With DFT (LDA), we obtain for wurtzite AlN doped with 33.3% Y on the cation sites ((0001) film at +2% biaxial strain, one quasi-random Al32Y16N48 cell, uniform polarization reversal through the layered hexagonal structure) (remark: the same calculation in r2SCAN+rVV10 missed its lab check; real films switch at far lower fields) an intrinsic coercive field from the path's steepest slope (forward) of 20.5 MV/cm and an intrinsic coercive field from the path's steepest slope (backward) of 20.6 MV/cm.
With RPBE//rev-vdW-DF2, we obtain for the reaction Al(CH3)3F* → Al(CH3)2F* + CH3* on Al/Ru-terminated RuAl(110) (remark: a bond is so stretched that an adsorbate may be little more than its pieces) an activation barrier from the adsorbed reactant of 0.04 eV.
With LDA on r2SCAN+rVV10 geometries, we obtain for a short-circuited Pt(111)/Hf$_{0.5}$Zr$_{0.5}$O$_{2}$(111)/Pt(111) capacitor with the film in the ferroelectric Pca2_1 phase (6 cation planes thick, ordered alloy, fcc Pt strained to fit the film, abrupt single-domain model, polarization counted from cubic fluorite, with Ta in place of all the outermost cations and 1/2 O added for each outermost cation at its top interface, polarized toward the top interface) (remark: not checked against measurements; an electrode reconstructed; an electrode reconstructed in the reference capacitor) a shift of the top interface's electron barrier from the stoichiometric interface's of -0.32 eV.
Calculations on a Ga atom (neighbours O at 1.88, 1.89, 1.99 and 2.23 Å; H at 1.64 Å; nearest metal Zn at 2.93 Å; 1.64 Å from the defect) at an O vacancy with one H 3.7 Å away (charge -1; as H on metal; the missing O was bonded to 1 In, 1 Ga and 1 Zn; the metals nearest to the vacant site are In at 2.2 Å, In at 2.6 Å, Ga at 3.3 Å, Zn at 3.6 Å and Ga at 3.8 Å) in amorphous In-Ga-Zn-O (In:Ga:Zn = 2:1:1) with HSE06 on r2SCAN geometries (remark: such values missed their lab check; a learned potential made the glass; it may ionize in a larger cell; metals trap two of the electrons, and in HSE06 such forms are almost never as stable as charge +1; includes a lasting rearrangement of the glass) yield a quadrupole coupling C_Q of ⁷¹Ga of -26.3 MHz and a field-gradient asymmetry η of 0.65.
Calculations on the reaction Ru(dmpd)2* → Ru(dmpd)* + dmpd* on Ru(0001) precovered with 5.0 O per nm² (1.59 nm² cell, dmpd: 2,4-dimethylpentadienyl) with harmonic transition-state theory on rev-vdW-DF2 (remark: this method missed its lab check on clean surfaces' barriers; DFT didn't follow the whole path; may be too fast, as any rise to the separated fragments isn't counted) yield a log10 of the forward rate constant in s⁻¹ (200 °C) of 7.1, a log10 of the forward rate constant in s⁻¹ (300 °C) of 8.0 and a log10 of the forward rate constant in s⁻¹ (400 °C) of 8.7.
Calculations on the thermal decomposition of gaseous W(C$_{6}$H$_{6}$)$_{2}$ to solid tungsten and 2 C$_{6}$H$_{6}$(g) with r2SCAN+rVV10//rev-vdW-DF2 (remark: this method missed its lab check, putting depositions too far uphill) yield an electronic reaction energy of -2.58 eV, a reaction free energy with each gas at 1 bar (200 °C) of -3.31 eV, a reaction free energy with each gas at 1 bar (300 °C) of -3.47 eV and a reaction free energy with each gas at 1 bar (400 °C) of -3.62 eV.
With HSE06 on r2SCAN geometries, we obtain for an O atom (bonded to 3 In and 1 Ga; 3.06 Å from the defect) at interstitial H (charge +1; as a hydroxyl; nearest metals Ga at 2.4 Å, Zn at 2.6 Å, Zn at 2.7 Å, In at 2.7 Å and Ga at 3.0 Å) in amorphous In-Ga-Zn-O (In:Ga:Zn = 2:1:3) (remark: such values missed their lab check; a learned potential made the glass) a quadrupole coupling C_Q of ¹⁷O of 3.70 MHz.
Calculations on In silicate In-O scission by OH⁻ (In(OH)$_{2}$(H$_{2}$O)-OSi(OH)$_{3}$ cluster, aqueous phase) (3 further explicit waters, etchant at 1 mol/L, hydrolysis) with ωB97M-V/C-PCM//B3LYP-D4 (remark: this method missed its lab check; includes the metal's uptake of water; the metal may hold too few waters; forms with a further bridge, which can be much lower, were left out) yield a Gibbs energy of the product complex relative to the separated reactants (25 °C) of -73.5 kJ/mol.
With hybrid DFT (HSE06), we obtain for Ge on Al's site next to Sc on Al's site in wurtzite AlN (P63mc) (charge 0, spin 1/2, about C1 symmetry, nucleus: Al with 4 N at 1.87 to 1.90 Å, 3.17 Å from the atom with the most spin) (remark: this charge is never the stable one) a quadrupole coupling eQVzz/h of ²⁷Al of -2.19 MHz, a field-gradient asymmetry η of 0.40, a net spin on the atom (in its Voronoi cell) of 0.010 electrons, a net s spin on the atom (in its PAW sphere) of 0.002 electrons, a net p spin on the atom (in its PAW sphere) of 0.002 electrons and a net d spin on the atom (in its PAW sphere) of 0.002 electrons.
With harmonic transition-state theory on r2SCAN+rVV10//rev-vdW-DF2, we obtain for the dissociation of adsorbed NH$_{2}$N into adsorbed NH$_{2}$ and N on Ir(100) (remark: the same calculation in rev-vdW-DF2 missed its lab check on barriers) a log10 of the forward rate constant in s⁻¹ (200 °C) of 6.2, a log10 of the forward rate constant in s⁻¹ (300 °C) of 7.3, a log10 of the forward rate constant in s⁻¹ (400 °C) of 8.0 and a log10 of the backward rate constant in s⁻¹ (300 °C, per site at unit coverages) of -4.0.
With ωB97M-V//ωB97X-D3(BJ), we obtain for the reactant complex of the gas-phase protolysis Ti(N(CH3)2)4 + CH3CH(CH3)OH → Ti(CH3CH(CH3)O)(N(CH3)2)3 + HN(CH3)2 (singlet) (remark: not checked against measurements) an enthalpy at 298 K relative to the separated reactants of -31.0 kJ/mol.
Calculations on a Ta–Si defect pair (TaHf–SiHf) in m-hafnium dioxide (charge 0, spin 1/2, about C1 symmetry, nucleus: Hf with 7 O at 2.04 to 2.24 Å, 3.46 Å from the atom with the most spin) with r2SCAN on HSE06 geometries (remark: hardly checked against measurements for such a metal; the isotropic part lacks core polarization) yield an isotropic ¹⁷⁷Hf hyperfine coupling a of 14.0 MHz and an axial ¹⁷⁷Hf hyperfine coupling b (A∥ = a + 2b) of 0.92 MHz.
Calculations on the etch step (*Si)3SiCl + Br2(g) → (*Si)2SiBrCl + *SiBr (Br2 breaking the Si-Si back bond) on Si(111) capped by a monolayer of Cl, one on each topmost Si (1.15 nm² cell) with ωB97M-V//r2SCAN+rVV10 (remark: not checked against measurements; a ligand bridges two atoms, which the equation doesn't show; other bonds change too) yield a reaction energy (from the separated reactants to the product) of 2.52 eV.
With r2SCAN on HSE06 geometries, we obtain for a vacancy–Al defect pair (VO–AlTi) in tetragonal strontium titanium oxide (charge +2, spin 1/2, on the O site with 4 Sr and 2 Ti at a mean 2.49 Å, about C1 symmetry, nucleus: Sr with 11 O at 2.64 to 2.80 Å, 2.67 Å from the atom with the most spin) (remark: some of the distortion may be the host's own; the isotropic part lacks core polarization) an isotropic ⁸⁷Sr hyperfine coupling a of 6.16 MHz and an axial ⁸⁷Sr hyperfine coupling b (A∥ = a + 2b) of 0.35 MHz.
With harmonic transition-state theory on rev-vdW-DF2, we obtain for the surface reaction CH$_{3}$OH_ads → CH$_{2}$OH_ads + H_ads on Mo(110) with 4.5 × 10¹⁴ cm⁻² of preadsorbed N(CH$_{3}$)$_{2}$ (1.12 nm² cell) (remark: this method missed its lab check on clean surfaces' barriers; the layer rearranges into a higher form than its reference, and a lower one may exist) a log10 of the forward rate constant in s⁻¹ (200 °C) of 7.1, a log10 of the forward rate constant in s⁻¹ (300 °C) of 7.9, a log10 of the forward rate constant in s⁻¹ (400 °C) of 8.5, a log10 of the backward rate constant in s⁻¹ (300 °C, per site at unit coverages) of 4.7 and a log10 of the reaction probability per collision from the gas (300 °C, if the layer doesn't block it) of -5.5.
With DFT (r2SCAN), we obtain for an O atom (bonded to 1 Ga and 2 Zn; to 1 Ga and 3 Zn without the defect; 2.90 Å from the defect) at an O vacancy with one H 3.6 Å away (charge -1; as H on metal; the missing O was bonded to 2 In and 2 Zn; the metals nearest to the vacant site are In at 1.8 Å, In at 2.1 Å, Zn at 2.3 Å, Zn at 2.4 Å and In at 3.5 Å) in amorphous In-Ga-Zn-O (In:Ga:Zn = 1:1:4) (remark: not checked against measurements; a learned potential made the glass; it may ionize in a larger cell; metals trap two of the electrons, and in HSE06 such forms are almost never as stable as charge +1; without the cell's charged background, about 0.2 eV higher per unit of positive charge; with the core hole its sign may differ) an initial-state O 1s binding-energy shift (relative to its element's mean in the defect-free film) of -0.07 eV and an initial-state O 1s binding-energy shift (relative to the same atom without the defect) of 0.00 eV.
Calculations on an O atom (bonded to 3 Ga and 1 Zn; 3.27 Å from the defect) at an O vacancy with one H 2.0 Å away (charge -1; as H on metal; the missing O was bonded to 2 Ga and 2 Zn; the metals nearest to the vacant site are Ga at 1.5 Å, Zn at 1.6 Å, Ga at 2.0 Å, Zn at 2.7 Å and Zn at 2.8 Å) in amorphous GaZnO_x (Ga/Zn = 2/1) with HSE06 on r2SCAN geometries (remark: such values missed their lab check; a learned potential made the glass; metals trap two of the electrons) yield a quadrupole coupling C_Q of ¹⁷O of -1.67 MHz.
Calculations on the reaction Ti(N(CH3)2)4(g) + 7 AlH3(N(CH3)3)(g) → Al3Ti(s) + 4 AlH2(N(CH3)2)(g) + 7 N(CH3)3(g) + 13/2 H2(g) with r2SCAN+rVV10//rev-vdW-DF2 (remark: this method missed its lab check, putting depositions too far uphill) yield an electronic reaction energy of 2.77 eV, a reaction free energy with each gas at 1 bar (200 °C) of -3.45 eV, a reaction free energy with each gas at 1 bar (300 °C) of -4.63 eV and a reaction free energy with each gas at 1 bar (400 °C) of -5.82 eV.
With r2SCAN + SOC, we obtain for HfAu$_{3}$ (Pmmn, No. 59) (with the a axis shorter than b) (remark: not checked against measurements) a squared Drude plasma energy (along a) of 19.6 eV², a squared Drude plasma energy (along b) of 30.7 eV² and a squared Drude plasma energy (along c) of 12.7 eV².
Calculations on a free-standing ZrO$_{2}$ slab (parent phase: monoclinic P21/c, orientation: (101), cation layers: 8) (with 3 H2O taken up on each face per 42 Å² cell) with r2SCAN+rVV10 (remark: the same calculation in HSE06 missed its lab check; sensitive to the arrangement of H; the k-mesh can miss a band edge) yield an ionisation energy (from the bulk band edge, mean of both faces) of 6.17 eV.
With ωB97M-V/SMD//B3LYP-D4, we obtain for the intermediate (IM) on the aqueous-phase pathway for Cd–Se bond breaking by HCl in the Cd(OH)(H$_{2}$O)$_{2}$-SeH cluster model of CdSe (3 further explicit waters, etchant at 1 mol/L, its parts already together, a path on which the metal first binds the new group; at this point: with the bond whole and a new group other than water on the metal) a Cd-Se Wiberg bond order (bond to the leaving group) of 0.41, an intrinsic atomic orbital charge on the central Cd of 1.41 e, an intrinsic atomic orbital charge on the leaving Se of -0.72 e and a Cd-Cl Wiberg bond order (new bond) of 0.24.
With r2SCAN+rVV10, we obtain for the reaction Se-Se + H2O → Se-OH + H-Se of one molecule with one Se-Se bond in amorphous phase of As$_{2}$Se$_{3}$ (at one 2.31 Å bond picked as typical, with the attacked Se bonded to 1 Se and 1 As, and the leaving Se to 1 Se and 1 As at an angle of 103° to the bond) (remark: a learned potential made the glass) a zero-point correction to the energy of the molecule beside the bond before it reacts (relative to the free gas and the empty glass) of 0.07 eV and a zero-point correction to the reaction energy (from the free gas and the empty glass) of -0.04 eV.
Calculations on the breaking of the Sn-O bond in a cluster model of SnO$_{2}$, Sn(OH)F$_{2}$-OSn(OH)$_{3}$, on reaction with HF$_{2}$⁻ in the aqueous phase (3 further explicit waters, etchant at 1 mol/L, a path on which the metal first binds the new group) with ωB97M-V/C-PCM//B3LYP-D4 (remark: this method missed its lab check; includes the metal's uptake of water; the metal may hold too few waters; forms with a further bridge, which can be much lower, were left out) yield a Gibbs energy of the reactant complex relative to the separated reactants (25 °C) of -159.5 kJ/mol, a Gibbs energy of the first transition state relative to the separated reactants (Sn-F forms and H transfer, 25 °C) of -128.4 kJ/mol, a Gibbs energy of the first intermediate relative to the separated reactants (with the bond whole and a new group other than water on the metal, 25 °C) of -197.8 kJ/mol, a Gibbs energy of the second transition state relative to the separated reactants (Sn-F forms, Sn-O breaks and H transfer, 25 °C) of -134.7 kJ/mol, a Gibbs energy of the second intermediate relative to the separated reactants (with the bond whole and a new group other than water on the metal, 25 °C) of -217.7 kJ/mol and a Gibbs energy of the third transition state relative to the separated reactants (Sn-O forms and Sn-O breaks, 25 °C) of -139.7 kJ/mol.
Calculations on a Li-for-Ti substitution (LiTi) in rhombohedral barium titanium oxide (R3m, No. 160) with hybrid DFT (HSE06) (remark: the host's gap is unsure) yield a transition level above valence band (+1/0) of 0.68 eV and a transition level below conduction band (+1/0) of 3.47 eV.
Calculations on an O vacancy with added F near the interface of Al-doped HfO$_{2}$/SiO$_{2}$ on Si(001) (0.5 Å into the amorphous SiO2 from interface 2, the first interface of SiO2 with HfO2) with HISS (remark: one site in one model; includes a wider rearrangement of the stack; not checked against measurements) yield a binding energy (positive if bound) relative to a free F atom (charge +1 before and after) of 7.08 eV and a binding energy (positive if bound) relative to a free F atom (Fermi level at the VBM of Si) of 5.84 eV.
With ωB97X-D3(BJ), we obtain for the gas-phase formation of Al(CH$_{3}$S)(CH$_{3}$)Cl and CH$_{4}$ from Al(CH$_{3}$)$_{2}$Cl and CH$_{3}$SH by protonolysis a Al-S distance (new bond in the first product) of 2.16 Å, a Al-S Mayer bond order (new bond in the first product) of 1.26, a Hirshfeld charge on the Al in the first product of 0.51 e, a H-C distance (new bond in the second product) of 1.10 Å and a H-C Mayer bond order (new bond in the second product) of 1.00.
Calculations on a Si–B defect pair (SiB–BN) in hexagonal boron nitride (at the measured lattice, charge 0, spin 1/2, about Cs symmetry, nucleus: N with 2 B at 1.43 to 1.45 Å and 1 Si at 1.66 Å, 3.01 Å from the atom with the most spin, mean of 2 alike) with hybrid DFT (HSE06) yield an isotropic ¹⁴N hyperfine coupling a of 0.40 MHz, an axial ¹⁴N hyperfine coupling b (A∥ = a + 2b) of 0.76 MHz, a quadrupole coupling eQVzz/h of ¹⁴N of -0.87 MHz, a field-gradient asymmetry η of 0.58, a net spin on the atom (in its Voronoi cell) of 0.010 electrons and a net p spin on the atom (in its PAW sphere) of 0.006 electrons.
Calculations on a Na-for-Si substitution (NaSi) in dinickel silicide (Ni$_{2}$Si) (Pnma, No. 62) (rich limits set by the pure elements or spontaneous vacancies, ignoring other compounds) with DFT (r2SCAN) (remark: not checked against measurements) yield a solution energy (Ni-rich, Na from bulk Na) of 1.48 eV and a solution energy (Si-rich, Na from bulk Na) of 3.07 eV.
With B3LYP-D4/C-PCM with no outer waters, we obtain for the aqueous species Sr(SO$_{4}$)(OH)(H$_{2}$O)$_{5}$⁻ (capped trigonal prismatic, singlet, ligand bound by 1 sulfuryl O; ligand, in any protonation state: sulfate) a bond length from Sr to the ligand's sulfuryl O of 2.550 Å, a bond length from Sr to hydroxide of 2.464 Å, a shortest bond length from Sr to water of 2.576 Å and a longest bond length from Sr to water of 2.701 Å.
With PBE0-D3(BJ)/SMD//B3LYP-D4 with no outer waters and a literature proton hydration energy, we obtain for the dissociation of [Au(C$_{3}$H$_{4}$N$_{2}$)(H$_{2}$O)]⁺ into [Au(C$_{3}$H$_{4}$N$_{2}$)(OH)] and H⁺ in aqueous solution (ligand, in any protonation state: imidazole) (remark: the same calculation in ωB97M-V/SMD missed its lab check; the method's mean absolute error on like measurements is 4.1 log units) a pKa at 25 °C of 4.4.
Calculations on inward diffusion of S at the Si-terminated hexagonal MoSi$_{2}$(10$\bar{1}$1) surface (1.4 S atoms/nm², from its most stable site on the surface to that up to 2.15 Å deep) with rev-vdW-DF2 + harmonic transition-state theory (remark: not checked against measurements; the saddle leads to a state with a displaced host atom) yield a log10 of the rate constant in s⁻¹ (200 °C) of -42.6, a log10 of the rate constant in s⁻¹ (300 °C) of -32.9 and a log10 of the rate constant in s⁻¹ (400 °C) of -26.2.
Calculations on the aqueous cleavage of the Ge-Si bond of GeH2(SiH3)-SiH3 (a cluster model of SiGe) by OH⁻ (no further explicit waters, etchant at 1 mol/L, direct path with no adduct) with DLPNO-CCSD(T)/CBS//B3LYP-D4 plus ωB97M-V/SMD solvation (remark: this method missed its lab check; the change with temperature is unreliable; with so few waters the barrier may be far off; ωB97M-V's barriers for Ge and SiGe are far above those from measured etch rates) yield a log10 of the Eyring rate per bond in s⁻¹ (80 °C, 1 mol/L of etchant) of -0.3.